{"formula": "Pb₅S₅SeSn", "sg": "Pm", "xc": "PET-OMat-S (machine-learned potential)", "formation energy per atom [eV/atom]": -0.53}
{"formula": "CdSSe₂Zn₂", "sg": "Imm2", "xc": "PBEsol", "average volume per atom [A^3/atom]": 23.1}